DFT results

Formula & Space group & System & Functional & Remark & Result \\
\hline
unfunctionalized RuO2(110) & - & ordered monolayer of the carboxylic acid C9H18O2 (R-COOH → RCOO* + H*, R = octyl, H* on a surface anion), 3.4 molecules/nm², 2 per cell & optB88-vdW on rev-vdW-DF2 geometries & not checked against measurements; r2SCAN+rVV10's magnetism here may be an artefact; noisy by about 0.05 eV & work function of the uncoated surface 5.76 eV \\
Si(100)-(2×1), with one Br on each dimer atom & - & Cl atom (in Cl2MoO2; bonded to Mo; one of 2 alike) of reacted MoO2Cl2 (turned into BrCl2MoO2 (with Br from the slab, on Si)), coverage 0.85 per nm² & HSE06 ΔSCF on r²SCAN+rVV10 geometries & its lab check passed, but had no case like this; other products may be lower; less sure, as electrons probably drifted into a level that the hole pulls down & core-level Cl 2p3/2 binding energy (from the vacuum level of the adsorbate-free surface, calibrated to one measured line) 203.64 eV \\
3C-carborundum & F-43m, No. 216 & silicon self-interstitial (Si_i), net spin moment: 0 μB for charge +4, 1 μB for charge +3 & r2SCAN & depends on the cell's size; such values missed their lab check & emission width at 0 K (electron capture at charge +4) 0.26 eV; emission width at 0 K (hole capture at charge +3) 0.28 eV \\
amorphous oxide with a metal composition of In:Ga:Zn = 3:2:1 & - & O atom (bonded to 3 In and 1 Zn; 2.86 Å from the defect) at an O vacancy holding one H (charge +1; as H on metal; the missing O was bonded to 2 In, 1 Ga and 1 Zn; nearest metals In at 2.0 Å, In at 2.1 Å, Ga at 2.7 Å, Zn at 2.9 Å and Zn at 3.0 Å) & r2SCAN & such values missed their lab check; a learned potential made the glass; the sign means little, as η is near 1 & quadrupole coupling C_Q of ¹⁷O 3.05 MHz; field-gradient asymmetry η 0.94 \\
cubic Y2O3 & Ia-3 & vanadium (V, which isn't a vacancy) on Y's site, on the Y site with 6 O neighbours at a mean 2.28 Å, net spin 2 μB at charge 0 and 3 μB at charge -1 & HSE06 & the host also self-traps holes; such values missed their lab check & emission width at 0 K (hole capture at charge -1) 0.62 eV \\
monoclinic HfO2(010) between Mo(110) electrodes with 5.6 more O per nm² & - & O atom (bonded to 3 Hf at 2.07 to 2.13 Å; 2.3 Å from the defect's centre; 3.7 Å into the monoclinic HfO2(010) from the electrode's outer plane) at an O vacancy (1.7 Å into the monoclinic HfO2(010) from the electrode's outer plane) in a stack & r²SCAN ΔSCF & atoms' shifts narrowly missed their lab check; one small model of the interface & core-level O 1s binding-energy shift (relative to the same atom without the defect) 0.16 eV \\
amorphous ternary oxide containing indium and gallium in a mole ratio of 1 to 5 & - & Ga atom (bonded to 5 O; 2.76 Å from the defect) (the higher in coupling of 2 such) at interstitial H (charge -1; as a hydroxyl; nearest metals Ga at 2.6 Å, Ga at 2.6 Å, Ga at 2.8 Å, Ga at 2.8 Å and In at 3.0 Å) & HSE06 on r²SCAN geometries & such values missed their lab check; a learned potential made the glass; the structure isn't a minimum in HSE06; metals trap two of the electrons, and in HSE06 such forms are almost never as stable as charge +1; includes a lasting rearrangement of the glass & quadrupole coupling C_Q of ⁷¹Ga 9.5 MHz \\
bare tetragonal SrTiO3(001), SrO-ended & - & ordered monolayer of the thiol C4H10S (R-SH → RS* + H*, R = butyl, H* on a surface anion), 4.95 molecules/nm², 3 per cell & rev-vdW-DF2 & protons moved, so the layer isn't quite the equation's product & number of gauche bonds in the tails 0 per cell; mean number of bonds to the surface 2 per molecule; mean bond length from the molecule's S to the surface's Sr 3.09 Å \\